An unsupported 0.19-nm-thick nanosheet with (100) faces, made of Mo$_3$Al (space group #223) (1 atomic layer, both faces Al/Mo-terminated, 300 K, current along the less conductive in-plane <100> axis) was studied in RPBE on rescaled r2SCAN geometries (remark: not checked against measurements; functionals differ widely on its moments; very sensitive to the Fermi level), where its G$_{ball}$/W (ΔE$_F$ = -0.2 eV) equals 1.50 G₀/nm, its G$_{ball}$/W (ΔE$_F$ = -0.1 eV) equals 1.55 G₀/nm, its G$_{ball}$/W (ΔE$_F$ = +0.1 eV) equals 2.91 G₀/nm and its G$_{ball}$/W (ΔE$_F$ = +0.2 eV) equals 4.20 G₀/nm.
the reaction TaCp(CO)3* → Ta(CO)3* + (Cp)* on Si-terminated TaSi2(10-12) was studied in harmonic transition-state theory on rev-vdW-DF2 (remark: this method missed its lab check on barriers; the surface itself rearranges; the barrier may be far too high, as the path may not begin at the reactant's lowest pose; no saddle was found on the path), where its base-10 logarithm of the forward reaction rate constant in s⁻¹ at 200 °C equals -2.0, its base-10 logarithm of the forward reaction rate constant in s⁻¹ at 300 °C equals 0.9, its base-10 logarithm of the forward reaction rate constant in s⁻¹ at 400 °C equals 3.0 and its common logarithm of the rate constant of the back reaction in s⁻¹ per site, at 300 °C and unit coverages equals 3.3.
the gas-phase reaction Rh(C5Me5)(cod) → Rh(cod) + C5Me5 (cod: 1,5-cyclooctadiene) was studied in PBE0-D3(BJ), where its shortest Rh-C distance to the leaving ligand in the reactant equals 2.198 Å, its largest Rh-C separation between the centre and the leaving ligand in the reactant equals 2.269 Å, its total WMBO to the leaving ligand equals 1.05, its Bader fragment charge of the leaving ligand before dissociation equals -0.19 e and its vertical bond dissociation energy, electronic energy only equals 419 kJ/mol.
Within r2SCAN+rVV10, a Ta atom (in a molecule with no bond to the surface; bonded to 5 N) of intact adsorbed Ta(NMe2)5 on amorphous SiO2 with 4.1 OH per nm² (coverage 0.69 per nm²) (remark: one small patch, and a learned potential made the glass; the surface is metastable, as it has a lower form; at best metastable, as a reacted form is lower) is found to have a minimum bond distance r$_{min}$(Ta–N) of 2.01 Å, a maximum bond distance r$_{max}$(Ta–N) of 2.06 Å and a height above the topmost non-hydrogen atom of the adsorbate-free surface of 1.6 Å.
AlMe2Cl adsorbed on GaN(10-10), with one F on each top Ga and one H on each top N (coverage 1.01 per nm², reacted: split into AlCH3FCl (with F from the surface, on F) and CH3 (on Ga), 1 Al-C bond opened) was studied in ωB97M-V//r2SCAN+rVV10 (remark: not checked against measurements; counts from the monomer, though the vapour can be largely dimers; other products may be lower), where its ΔE$_{ads}$, reactive, from the gas phase (exothermic < 0) equals -2.66 eV.
Si_Hf-V_Hf pair in hafnium disilicide (space group #63) was studied in RPBE (remark: not checked against measurements), where its E$_{bind}$ (positive if bound) for Hf vacancy and Si on Hf's site equals 0.00 eV.
The reaction OH* + MeSO3H → O3SMe* + H2O (surface group's replacement) on hydroxylated (111) surface of bixbyite-type Y$_2$O$_3$, bearing 3.1 bridging OH groups per square nanometre (in-plane supercell area 1.94 nm²) was studied in ωB97M-V//r2SCAN+rVV10 (remark: not checked against measurements), where its reaction energy at the most stable site found, from separated reactants to separated products equals -2.01 eV.
An O atom (bonded to 2 In and 1 Ga; 3.43 Å from the defect) at interstitial H (charge -1; as a hydroxyl; nearest metals Ga at 2.4 Å, Zn at 2.6 Å, In at 2.8 Å, Ga at 3.1 Å and Zn at 3.3 Å) in amorphous InGaZnO$_4$ was studied in r2SCAN meta-GGA (remark: such values missed their lab check; a learned potential made the glass; metals trap two of the electrons, and in HSE06 such forms are almost never as stable as charge +1; includes a lasting rearrangement of the glass), where its ¹⁷O quadrupole coupling constant (C_Q) equals 4.29 MHz and its EFG tensor asymmetry equals 0.47.
the aqueous reaction with reactants H$_2$O$_2$ and SiH(GeH$_3$)$_2$(SiH$_3$) and products H$_2$O and SiH(GeH$_3$)(SiH$_3$)(OGeH$_3$) (1 molar in pure water, molecules treated as undissociated, explicit solvent omitted) was studied in PBE0-D3(BJ)/SMD//B3LYP-D4 (remark: checked against only a few measurements), where its change in Gibbs energy on reaction at 25 °C equals -385.0 kJ/mol.
A C atom (bonded to 3 H and C) of intact adsorbed EtSH on clean cubic TaN(100) in a distorted geometry (0.65 nm⁻² coverage) was studied in r2SCAN on r2SCAN+rVV10 geometries (remark: the thin slab distorts; the surface is metastable, as it has a lower form; a charge-transfer final state, so the main line may lie higher), where its q$_{Bader}$(C) with the core hole (hole charge included) equals -1.17 e and its number of electrons gained by the adsorbate on core-hole formation from Bader analysis, which overestimates the charge transfer equals 0.72.
Within r2SCAN meta-GGA, an O atom (bonded to 1 In and 3 Zn at 1.93 to 2.19 Å) in amorphous oxide with a metal composition of In:Ga:Zn = 5:1:6 (melt-quench model no. 1, without defects) (remark: such values missed their lab check; a learned potential made the glass) is found to have a ¹⁷O quadrupole coupling constant (C_Q) of -2.42 MHz and an EFG tensor asymmetry of 0.57.
Within r2SCAN meta-GGA, a Ga atom (bonded to 4 O; 3.04 Å from the defect) at interstitial H (charge -1; as H on metal; nearest metals Ga at 1.7 Å, Zn at 1.7 Å, In at 3.0 Å, Ga at 3.0 Å and In at 3.2 Å) in amorphous oxide with a metal composition of In:Ga:Zn = 2:2:1 (remark: such values missed their lab check; a learned potential made the glass; usually not the lowest form at this charge; includes a lasting rearrangement of the glass) is found to have a C_Q(⁷¹Ga) of -18.2 MHz and an EFG tensor asymmetry of 0.87.
the gas-phase reaction Al(CH3CH(CH3)O)(CH3)2 + cyclo[NHSiH2NHSiH2] → Al(cyclo[NSiH2NHSiH2])(CH3CH(CH3)O)(CH3) + CH4 (second reactant: a molecular model of a silazane ring of two Si; surface modeled: silicon nitride) was studied in ωB97X-D3(BJ), where its new Al–N bond length in the first product equals 1.78 Å, its BO_Mayer(Al–N) of the new bond in product 1 equals 1.10, its partial atomic charge (Hirshfeld) on Al in product 1 equals 0.64 e, its interatomic distance R(H-C) of the newly created bond in the second product equals 1.10 Å and its MBO of the newly formed H–C bond in product 2 equals 1.00.
Copper on a rhodium site at an antiphase domain boundary lying on (110) in rhodium aluminide (space group #221) (R = 1/2[1$\bar{1}$1], after in-plane sliding away from the ideal structure) was studied in r2SCAN meta-GGA (remark: not checked against measurements), where its E$_{seg}$ at the site nearest the fault plane, negative for binding equals -0.813 eV.
Within HISS, Ni on Si's site in diamond cubic Si (space group Fd-3m) (net spin 1 μB at charge +1 and 0 μB at charge 0) (remark: the spin is unsure) is found to have a mass-weighted structural difference ΔQ = (Σ m$_i$ ΔR_i²)^½ between charge states +1 and 0 of 2.99 amu^½ Å and a max. atomic displacement, +1/0 of 0.19 Å.
GaN in the NaCl (B1) structure containing 16.7% calcium and 16.7% hafnium on the metal sites (fully relaxed, single Ga$_{32}$Ca$_8$Hf$_8$N$_{48}$ SQS) was studied in r2SCAN+rVV10, where its effective coordination number of Ga equals 4.1, its average bond distance of Ga to its bonded neighbors equals 2.012 Å, its effective coordination number of Hf equals 5.5, its average bond distance of Hf to its bonded neighbors equals 2.179 Å, its effective coordination number of Ca equals 5.5 and its average bond distance of Ca to its bonded neighbors equals 2.420 Å.
Within r2SCAN+rVV10, the reaction O(surface) + 2 HCl(g) → 2 Cl(surface) + H2O(g) on initially bare amorphous Al2O3, after replacing 0.9 O per nm² by 2 Cl each (1.11 nm² cell) (remark: not checked against measurements; a rebuilt layer, which a real surface needn't reach; one patch of a glass that a learned potential made) is found to have a mean differential reaction energy over the range from zero to this coverage of -2.23 eV.
Within rev-vdW-DF2, decomposition of adsorbed CH$_3$CH(CH$_3$)NCH(O)CHNCH(CH$_3$)CH$_3$ to adsorbed CH$_3$CH(CH$_3$)NCHCHO and adsorbed CH$_3$CH(CH$_3$)N on the Ni(111) surface (remark: not checked against measurements) is found to have a reaction energy at infinite separation of the adsorbed species of -1.23 eV.
the aqueous cleavage of the Si-N bond of Si(OH)3-NHSiH3 (a cluster model of silicon nitride) by HCl (3 further explicit waters, etchant at 1 mol/L, its parts already together, associative path) was studied in LC-ωPBE-D3(BJ)/SMD//B3LYP-D4 (remark: this method missed its lab check; the change with temperature is unreliable; ωB97M-V's Si-N barriers are far below those from measured etch rates), where its log10 of the pseudo-first-order Eyring rate constant per bond in s⁻¹ at 80 °C and 1 mol/L preassociated etchant equals 4.9.
Within DD-r2SCAN, P-site Ge in gallium monophosphide (global-minimum configuration found for each charge state) (remark: not checked against measurements) is found to have a one third of the trace of the isotropic elastic dipole tensor, Tr(P)/3, in the -1 charge state with the Fermi energy at the valence-band edge (positive if the defect expands the lattice) of 3.2 eV.
Within scalar-relativistic r2SCAN, a two-atom system of uncharged Ba and Hf in free space (lowest-energy state found, zero impact parameter, as a function of c.m. collision energy) (remark: not checked against measurements; lacks spin-orbit coupling, which matters here) is found to have a distance of closest approach r$_0$ at E = 1 eV of 2.217 Å, a distance of closest approach r$_0$ at E = 3 eV of 2.076 Å, a distance of closest approach r$_0$ at E = 10 eV of 1.835 Å, a distance of closest approach r$_0$ at E = 30 eV of 1.572 Å, a distance of closest approach r$_0$ at E = 100 eV of 1.271 Å and a distance of closest approach r$_0$ at E = 300 eV of 1.005 Å.
SiCH3 adsorbed on Si-terminated MnP-type RhSi(011) (axes b < a < c) was studied in RPBE//rev-vdW-DF2 (remark: the same calculation in rev-vdW-DF2 missed its lab check), where its formation energy referenced to gas-phase CH$_4$, SiH$_4$ and H$_2$ equals -0.09 eV.
a ferroelectric o-phase (Pca21) Hf$_{0.5}$Zr$_{0.5}$O$_2$ (001) layer between two grounded W (110) contacts (8 cation planes thick, ordered alloy, bcc W strained to fit the film, abrupt single-domain model, polarization counted from cubic fluorite, with 1/6 O removed for each outermost cation at its top interface, polarized away from the top interface, at the interface that the polarization points toward) was studied in r2SCAN+rVV10 (remark: not checked against measurements), where its areal density of O(film)–W(electrode) contacts equals 8.8 per nm², its shortest O(film)–W(electrode) distance equals 2.02 Å, its average O(film)–W(electrode) bond length equals 2.09 Å, its areal density of Zr(film)–W(electrode) contacts equals 15.1 per nm², its shortest Zr(film)–W(electrode) distance equals 2.81 Å and its average Zr(film)–W(electrode) bond length equals 3.25 Å.
Within ωB97M-V//ωB97X-D3(BJ), dissociative electron attachment to gas-phase MoF(NH$_2$) yielding Mo(NH$_2$)⁻ + F (remark: not checked against measurements) is found to have a thermodynamic energy threshold E$_{thr}$ at 0 K of 4.97 eV.
anatase TiO2 with 2 In for Ti and 2 interstitial H in 8 formula units (lowest arrangement found, stress-free, space group P1, the ideal anatase cell's axes a ≤ b) was studied in PBEsol on r2SCAN+rVV10 geometries (remark: not checked against measurements), where its average a-axis dynamical effective charge of oxygen equals -2.77 e, its site-averaged b-axis Born effective charge of oxygen equals -2.86 e, its average Born effective charge of O along the c axis equals -2.40 e, its average a-axis dynamical effective charge of hydrogen equals 0.96 e, its site-averaged b-axis Born effective charge of hydrogen equals 0.96 e and its average Born effective charge of H along the c axis equals 0.37 e.
Within RPBE//rev-vdW-DF2, c-CH(SiCl)CHCHCHCH on CoSi(100) with mixed Co/Si termination (remark: the same calculation in rev-vdW-DF2 missed its lab check) is found to have a formation energy (gas-phase reference states: HCl, SiH$_4$, CH$_4$, H$_2$) of 5.34 eV.
Within binary-encounter-Bethe (BEB) theory on Hartree-Fock orbitals with an ωB97M-V threshold, gaseous Ru(CO)4 (name: tetracarbonylruthenium) (remark: not checked against measurements; Hartree-Fock's electronic state may differ from DFT's) is found to have a 10 eV total electron ionisation (EI) cross-section of 0.359 Å², a 12 eV total electron ionisation (EI) cross-section of 1.03 Å², a 15 eV total electron ionisation (EI) cross-section of 2.13 Å², a 20 eV total electron ionisation (EI) cross-section of 4.24 Å², a 30 eV total electron ionisation (EI) cross-section of 8.92 Å² and a 50 eV total electron ionisation (EI) cross-section of 13.4 Å².
Within optB88-vdW//rev-vdW-DF2, the surface reaction CH$_3$CH(CH$_2$)NC(CH$_3$)NCH(CH$_3$)CH$_3$(ads) + O(ads) → CH$_3$CH(CH)NC(CH$_3$)NCH(CH$_3$)CH$_3$(ads) + OH(ads) on Co(0001) (remark: the same calculation in rev-vdW-DF2 missed its lab check) is found to have a barrier height from the separately adsorbed reactants of 1.25 eV.
the reaction Ru(dmbd)(CO)3* → Ru(dmbd)(CO)2* + CO* on Ru(0001) precovered with 3.8 NH per nm² (1.59 nm² cell, dmbd: 2,3-dimethylbutadiene) was studied in r2SCAN+rVV10//rev-vdW-DF2 (remark: the same calculation in rev-vdW-DF2 missed its lab check on clean surfaces' barriers; it binds differently on the clean surface), where its change in apparent activation energy relative to the clean surface, both measured from the gas phase equals 0.79 eV.
The reaction pyridine → C5H5N(H)* (in which the surface's O-H bond parts, with what it took from the surface in brackets) on amorphous WO3 with 4.1 OH per nm² (a model of tungsten's native oxide) (1.46 nm² cell, gas at 10 Pa) was studied in transition-state theory on ωB97M-V//r2SCAN+rVV10 (remark: r2SCAN+rVV10 missed its lab check on sticking probabilities; no saddle was found; one patch of a glass that a learned potential made; the product can fall back, so it assumes a further step that takes 1 s), where its log10 of the site-normalised net rate (s⁻¹) at 150 °C, parallel reactions not considered equals 2.7, its log10 of the site-normalised net rate (s⁻¹) at 250 °C, parallel reactions not considered equals -0.2, its log10 of the site-normalised net rate (s⁻¹) at 350 °C, parallel reactions not considered equals -2.2 and its log10 of the site-normalised net rate (s⁻¹) at 450 °C, parallel reactions not considered equals -3.6.
the gas-phase reaction Si(CH3)3(OCH3) + B(OH)(OSiH3)2 → Si(CH3)3(OB(OSiH3)2) + CH3OH (second reactant: a molecular model of boron's hydroxyl; surface modeled: silica) was studied in ωB97M-V//ωB97X-D3(BJ), where its transmission coefficient κ (Eckart tunneling, highest TS, 100 °C) equals 1, its transmission coefficient κ (Eckart tunneling, highest TS, 200 °C) equals 1, its transmission coefficient κ (Eckart tunneling, highest TS, 300 °C) equals 1 and its transmission coefficient κ (Eckart tunneling, highest TS, 400 °C) equals 1.
a two-atom system of uncharged Ar and Pt in free space (lowest-energy state found, zero impact parameter, as a function of c.m. collision energy) was studied in scalar-relativistic r2SCAN (remark: not checked against measurements), where its distance of closest approach r$_0$ at E = 300 eV equals 0.846 Å, its distance of closest approach r$_0$ at E = 1000 eV equals 0.614 Å and its distance of closest approach r$_0$ at E = 3000 eV equals 0.4326 Å.